First-principles data

- marcasite iron(II) disulfide in No. 58, Sb_{S} center, 1 out of 16: MACE-MPA-0 (machine-learned potential) substitutional energy 1.7 eV
- calcium acetylide-I, (110) facet, 8.1-Å-thick slab: PBEsol+D3 computed smallest direct gap 1.909 eV
- trigonal ordered GaTe0.5Se0.5 in No. 164, Cu_{i}^0 center, 32-atom host supercell, chemical potentials taken from the elemental phases: SevenNet-0+D3(BJ) (machine-learned potential) formation enthalpy 0.8 eV
- hexagonal Re1 Si1 Zr1 in No. 189, (10-10) facet, 18.0-Å-thick slab: DFT-PBEsol work function Φ 4.1 eV